Calculated properties

InP, Be dopant on an In site, defect charge of -1
functional: HSE06 (partly with r2SCAN force constants) + T-matrix
remark: not checked against measurements; the defect's scattering is probably a little low; a charged defect's resonance can depend on the cell's size
lowest resonance frequency of phonon scattering from scattering phase shifts, sharp and broad resonances alike: 3.3 THz

MgO, As dopant on an O site, defect charge of -1
functional: r2SCAN + T-matrix
remark: not checked against measurements; the defect's scattering is probably a little low; a charged defect's resonance can depend on the cell's size
lowest resonance frequency of phonon scattering from scattering phase shifts, sharp and broad resonances alike: 4.8 THz

ZnInGaO4 (R3m), Zr on Zn's site, ordered model, charge +2
functional: HSE06 (partly with r2SCAN force constants) + T-matrix
remark: not checked against measurements; the defect's scattering is probably a little low; a charged defect's resonance can depend on the cell's size; the real, disordered material conducts heat much less well
lowest resonance frequency of phonon scattering from scattering phase shifts, sharp and broad resonances alike: 5.5 THz

GaAs, Mn interstitial, defect charge +2, spin magnetic moment 5 μB
functional: HSE06 (partly with r2SCAN force constants) + T-matrix
remark: not checked against measurements; the defect's scattering is probably a little low; a charged defect's resonance can depend on the cell's size; leaves out scattering by the defect's spin or reorientation
lowest resonance frequency of phonon scattering from scattering phase shifts, sharp and broad resonances alike: 3.6 THz

4H-SiC, Bi dopant on a Si site, 4H, Si(h) site, q = +1
functional: PBEsol (partly with r2SCAN force constants) + T-matrix
remark: not checked against measurements; the defect's scattering is probably a little low; a charged defect's resonance can depend on the cell's size; from a small supercell, whose images affect the defect strongly
lowest resonance frequency of phonon scattering from scattering phase shifts, sharp and broad resonances alike: 3.4 THz

corundum (Al2O3), As dopant on an O site, defect charge of -1
functional: PBEsol (partly with r2SCAN force constants) + T-matrix
remark: not checked against measurements; the defect's scattering is probably a little low; a charged defect's resonance can depend on the cell's size
lowest resonance frequency of phonon scattering from scattering phase shifts, sharp and broad resonances alike: 3.2 THz

AlN, Pb dopant on an Al site, defect charge of +1
functional: r2SCAN + T-matrix
remark: not checked against measurements; the defect's scattering is probably a little low; a charged defect's resonance can depend on the cell's size
lowest resonance frequency of phonon scattering from scattering phase shifts, sharp and broad resonances alike: 3.0 THz

C (Fd-3m), O at a substitutional site, defect charge of +2
functional: HSE06 (partly with r2SCAN force constants) + T-matrix
remark: not checked against measurements; from a small supercell, whose images affect the defect strongly
lowest resonance frequency of phonon scattering from scattering phase shifts, sharp and broad resonances alike: 9.7 THz

GaN, As dopant on a Ga site, electrically neutral
functional: r2SCAN + T-matrix
remark: not checked against measurements
lowest resonance frequency of phonon scattering from scattering phase shifts, sharp and broad resonances alike: 3.6 THz

β-Si3N4, Zr dopant on a Si site, electrically neutral
functional: HSE06 (partly with r2SCAN force constants) + T-matrix
remark: not checked against measurements; this method makes the pure crystal's conductivity far too high
lowest resonance frequency of phonon scattering from scattering phase shifts, sharp and broad resonances alike: 4.0 THz

rutile SnO2 (P4_2/mnm), vanadium dopant on a Sn site, defect charge of +1
functional: HSE06 (partly with r2SCAN force constants) + T-matrix
remark: not checked against measurements; the defect's scattering is probably a little low; a charged defect's resonance can depend on the cell's size; the change in the bonds probably reaches beyond the atoms calculated; rough, as an atom is too loosely held to be harmonic
lowest resonance frequency of phonon scattering from scattering phase shifts, sharp and broad resonances alike: 0.83 THz

ZnO, P dopant on an O site, charge state q = 0, spin S = 1/2
functional: PBEsol (partly with r2SCAN force constants) + T-matrix
remark: not checked against measurements; leaves out scattering by the defect's spin or reorientation; the change in the bonds probably reaches beyond the atoms calculated; sensitive to a small gap between the defect's levels
lowest resonance frequency of phonon scattering from scattering phase shifts, sharp and broad resonances alike: 2.2 THz

zincblende BN, Cl dopant on a N site, defect charge of +2
functional: r2SCAN + T-matrix
remark: not checked against measurements; the defect's scattering is probably a little low; a charged defect's resonance can depend on the cell's size
lowest resonance frequency of phonon scattering from scattering phase shifts, sharp and broad resonances alike: 12 THz